First-principles data

crystal & space group & case & theory & remark & result \\
\hline
HfFePd6 & P63/mmc & neutral Hf vacancy, 32-atom cell, from the pure elements & MS-B86bl & doubtful: it includes the strain energy of another functional's geometry & energy of formation 4.84 eV \\
Mg2CdZn2Se5 & I-4m2 & (100) face, film thickness 8.2 Å & r²SCAN+D4 & - & theoretical VBM–CBM gap 2.37 eV \\
Zr3Ge2SiN8 & Imm2 & indium at the zirconium position (In(Zr)) (6-fold site), 1 out of 6 & HSE & - & theoretical energy separation between the highest filled and lowest empty states 0.000 eV \\
CrSbSe & P213 & neutral Sb vacancy, 24-atom cell & r²SCAN0 & - & theoretical max. energy gap near E_F 1.097 eV; theoretical energy separation between the highest filled and lowest empty states 1.097 eV; net spin magnetisation per cell 25 Bohr magnetons; maximum site-projected spin moment 3.589 Bohr magnetons \\
Ti2Ta & P6/mmm & - & HSE & - & N(E) within ~0.2 eV of E_F 0.908 states/eV per atom; mean magnitude of the group velocity on the Fermi surface 3.733 10⁵ m/s \\
CsK2Br3 & P-3m1 & neutral cesium vacancy (V(Cs)), 24 atoms per supercell & GGA-PBEsol & - & net spin magnetisation per cell 0.934 Bohr magnetons; maximum site-projected spin moment 0.102 Bohr magnetons \\
Mg2NiSi & P63/mmc & (10-10) surface, 7.1 Å film & r²SCAN+rVV10 & doubtful: it includes the strain energy of another functional's geometry & surface energy γ 1.63 J m-2 \\
RuOs3P2O10 & C2/m & - & r²SCAN & - & density ρ 7.969 g/cm3; mean nearest-neighbour (NN) spacing 1.738 angstrom; lattice parameter along the a axis 13.77 angstrom; b-axis lattice constant 5.416 angstrom; length of lattice vector c 5.395 angstrom; angle between the a and c axes of the conventional cell 112.3 degrees \\
Sc3RuPt2 & - & (10-10) film, parent-cubic {211} orientation, thickness of about 12 Å, with replacement of the outermost platinum by iridium & MS1 & doubtful & N(E) within ~0.2 eV of E_F 0.585 states/eV per atom \\
Sc3Au2Al3Zn & Cm & - & r²SCAN+SOC & - & N(E) within ~0.4 eV of E_F 0.507 states/eV per atom \\
La3ScO6 & Amm2 & - & optPBE-vdW & doubtful: it includes the strain energy of another functional's geometry & ΔE_f -3.69 eV/atom \\
Mg2LaSi2 & P4/mmm & neutral silicon interstitial (Si(i)), 40-atom simulation cell, with respect to the elemental phases & r²SCAN & - & energy of formation 2.53 eV \\